Calculated properties

Calculations on K2CaZn2Te4 (C2/m) with DFT (r2SCAN) yield an average distance from the Zn site to its 4 nearest neighbors of 2.707 Å.